## monoclinic ordered Hf0.5Ti2.5N2 (C2/m)
r2SCAN+rVV10 results
density: 6.72 g/cm³
energy above competing phases: 77 meV/atom
cohesive energy: 6.71 eV/atom
states at Fermi level: 0.51 per eV per atom

## hexagonal As7K2Ni12 (P-6)
GGA-PBEsol results
density: 7.51 g/cm³
energy above competing phases: 69 meV/atom
states at Fermi level: 0.62 per eV per atom

## Bi4GeTe7 (P-3m1)
optB86b-vdW results
density: 7.49 g/cm³
energy above competing phases: 1 meV/atom
lab value: density 7.638 g/cm³ (trigonal, calculated from X-ray cell)

## monoclinic KO8V3 (P21/m)
r2SCAN+rVV10 results
density: 3.46 g/cm³
energy above competing phases: -8 meV/atom
cohesive energy: 5.77 eV/atom

## monoclinic BCa2N (C2/m)
r²SCAN results
density: 2.20 g/cm³
energy above competing phases: 15 meV/atom
cohesive energy: 4.61 eV/atom
states at Fermi level: 0.29 per eV per atom

## Sc15MoC8 (P3m1)
r²SCAN results
density: 3.43 g/cm³
energy above competing phases: 51 meV/atom
cohesive energy: 5.80 eV/atom
states at Fermi level: 0.33 per eV per atom

## stannite Cu2HgSnTe4
r2SCAN+rVV10 results
density: 6.68 g/cm³
energy above competing phases: 2 meV/atom
cohesive energy: 2.98 eV/atom
states at Fermi level: 0.03 per eV per atom
lab value: density 6.81 g/cm³ (tetragonal, calculated from X-ray cell)

## tetragonal O9Sr2V5 (P4/mmm), no spin
r²SCAN results
density: 5.55 g/cm³
cohesive energy: 6.03 eV/atom
states at Fermi level: 0.257 per eV per atom

## rhombohedral C3Ga2Zr5 (R-3m)
r2SCAN+rVV10 results
density: 6.50 g/cm³
energy above competing phases: 19 meV/atom
cohesive energy: 6.81 eV/atom
states at Fermi level: 0.26 per eV per atom

## orthorhombic Pd2ScSn2 (Pmmn)
r²SCAN results
density: 8.11 g/cm³
energy above competing phases: 12 meV/atom
cohesive energy: 4.47 eV/atom
states at Fermi level: 0.33 per eV per atom

## tetragonal ordered Mg0.5Hg0.5Se (P-4m2)
r2SCAN+rVV10 results
density: 5.79 g/cm³
energy above competing phases: 37 meV/atom
cohesive energy: 2.82 eV/atom

## monoclinic Ca7GeO48Ru16 (Cm)
r²SCAN results
density: 5.04 g/cm³
cohesive energy: 5.13 eV/atom

## monoclinic ordered HgTe0.5S0.5 (Cm)
r2SCAN+rVV10 results
density: 7.79 g/cm³
energy above competing phases: 41 meV/atom
cohesive energy: 1.91 eV/atom
states at Fermi level: 0.01 per eV per atom

## hexagonal CaCu2In (P63/mmc)
r²SCAN results
density: 5.63 g/cm³
energy above competing phases: 99 meV/atom
cohesive energy: 3.27 eV/atom
states at Fermi level: 0.40 per eV per atom

## cubic GaH3V3 (Pm-3n)
r²SCAN results
density: 6.08 g/cm³
energy above competing phases: 9 meV/atom
cohesive energy: 3.68 eV/atom
states at Fermi level: 0.34 per eV per atom

## monoclinic Bi4Pb7Se13 (C2/m)
r2SCAN+rVV10 results
density: 7.87 g/cm³
energy above competing phases: 6 meV/atom
cohesive energy: 3.36 eV/atom
lab value: density 7.96 g/cm³ (monoclinic, single crystal, 298 K, X-ray density)

## tetragonal OsTa4 (I4/m)
r²SCAN results
density: 17.78 g/cm³
energy above competing phases: 21 meV/atom
cohesive energy: 8.27 eV/atom
states at Fermi level: 0.54 per eV per atom

## cubic MgNbPt2 (Fm-3m)
r²SCAN results
density: 12.83 g/cm³
energy above competing phases: 172 meV/atom
cohesive energy: 5.51 eV/atom
states at Fermi level: 0.78 per eV per atom

## tetragonal GeH2O4Sr (I-42d)
r²SCAN results
density: 4.16 g/cm³
energy above competing phases: 16 meV/atom
cohesive energy: 4.68 eV/atom

## NaHf3N4 (Cmmm)
r²SCAN results
density: 10.87 g/cm³
energy above competing phases: 37 meV/atom
cohesive energy: 6.61 eV/atom
states at Fermi level: 0.13 per eV per atom

## rhombohedral Ca8F48Pt7V (R-3)
r2SCAN0 results
density: 4.61 g/cm³
energy above competing phases: 0 meV/atom

## triclinic AuGd3O6 (P-1)
r²SCAN results
density: 9.01 g/cm³
energy above competing phases: -14 meV/atom
cohesive energy: 6.16 eV/atom

## cubic Ru3W (Pm-3m), no spin
r²SCAN results
density: 14.36 g/cm³
cohesive energy: 6.73 eV/atom
states at Fermi level: 0.858 per eV per atom

## tetragonal Sc2Te (P4/nmm)
r2SCAN+rVV10 results
density: 5.33 g/cm³
energy above competing phases: 30 meV/atom
cohesive energy: 4.54 eV/atom
states at Fermi level: 0.55 per eV per atom

## TmPt2 (Fd-3m)
r²SCAN results
density: 17.02 g/cm³
energy above competing phases: 71 meV/atom
states at Fermi level: 0.56 per eV per atom

## orthorhombic MgPrRh (Pnma)
r²SCAN results
density: 6.72 g/cm³
energy above competing phases: -52 meV/atom
states at Fermi level: 0.48 per eV per atom

## monoclinic B3W4 (C2/m)
r²SCAN results
density: 15.84 g/cm³
energy above competing phases: 106 meV/atom
cohesive energy: 7.43 eV/atom
states at Fermi level: 0.45 per eV per atom

## hexagonal AlPtZn2 (P63/mmc)
r²SCAN results
density: 9.48 g/cm³
energy above competing phases: 37 meV/atom
cohesive energy: 3.63 eV/atom
states at Fermi level: 0.21 per eV per atom

## monoclinic Al4Mo (Cm)
r²SCAN results
density: 4.28 g/cm³
energy above competing phases: 44 meV/atom
cohesive energy: 4.26 eV/atom
states at Fermi level: 0.37 per eV per atom
lab value: density 4.287 g/cm³ (X-ray)

## Zn2As2O7 (C2/c)
r²SCAN results
density: 4.84 g/cm³
energy above competing phases: 0 meV/atom
cohesive energy: 4.08 eV/atom

## trigonal F6Rb2W (P-3m1)
r2SCAN+U results
density: 5.17 g/cm³
energy above competing phases: -34 meV/atom

## orthorhombic Ba3Cl2Ge (Immm)
r2SCAN+rVV10 results
density: 4.33 g/cm³
energy above competing phases: 21 meV/atom
cohesive energy: 4.05 eV/atom
states at Fermi level: 0.16 per eV per atom